First-principles data

Crystal, Space group, System, Theory, Lowest ω_opt(Γ) (< 0 if imaginary) [cm-1]
Ta2CSe2, R-3m, -, HSE06+D3(BJ), 108.8
ordered Hg0.2Zn0.8Te, R3m, at 1 gigapascals, PBEsol, 19.80